1. TiReS2Se2 (P-6m2), biaxial ε∥ = -2.25%, (0001) plane: PBE+D3(BJ) atomic volume 18 A^3/atom
2. Ca2TiRuO6 (I4/m): DFT-PBE atomic volume 12 A^3/atom